Computed values

| formula | symmetry | case | method | remark | net spin within the atom's Voronoi cell [electrons] |
|---|---|---|---|---|---|
| diamond cubic Si | Fd-3m, no. 227 | substitutional Te (Te_{Si}), charge +1, spin 1/2, about Td symmetry, nucleus: Si with 4 Si at 2.35 to 2.36 Å, 3.64 Å from the atom with the most spin, mean of 12 alike | PBEsol on HSE06 geometries | probably depends on the cell's size; sensitive to the k-mesh | 0.008 |
| 4H-SiC | - | Ge–vacancy complex (Ge_{Si}–V_{C}), 4H polytype, charge -1, spin 1/2, on the hexagonal site of C and the hexagonal site of Si, about C1 symmetry, nucleus: Si with 3 C at 1.91 to 2.02 Å and 1 Si at 2.56 Å, 2.96 Å from the atom with the most spin | r²SCAN on HSE06 geometries | - | 0.074 |